Computed values

SiTe [R-3m] / HSE06 / calculated band gap with spin-orbit coupling: 0.00 eV; vs observed: SiTe (amorphous): optical gap = 1.24 eV (mobility edge to mobility edge transition, pump-probe reflectivity)
In3BiTe2 [I4/mmm] / HSE06 / calculated band gap with spin-orbit coupling: 0.00 eV
Hf2Rh3 [C2/m] / r²SCAN / calculated band gap with spin-orbit coupling: 0.00 eV
BiMg4SbN [Cmcm] / HSE06 / calculated band gap with spin-orbit coupling: 0.00 eV